{"formula": "gaseous GeMe3(O2CH)", "case": "name: (formato)trimethylgermane", "xc": "ωB97X-D3(BJ)", "∠(C–Ge–O)_max [°]": 150, "angle O-Ge-O [°]": 50}